Computed values

PW91 predicts that Al3PAs2 (I-4m2) has a hole effective mass m_h* harmonically averaged over directions of 0.267 m0. RPBE gives a 2D form of Ga2In2SSe3 (under an in-plane biaxial strain of +0.75%) (remark: doubtful) a hole effective mass m_h* harmonically averaged over directions of 4.748 m0. DFT-LDA predicts that trigonal GaCoNa2O4 (P-3m1, trigonal) has a hole effective mass m_h* harmonically averaged over directions of 7.003 m0. r²SCAN+D4 predicts that TeBr2 (P42/mnm) (at 2 GPa) has a hole effective mass m_h* harmonically averaged over directions of 0.508 m0.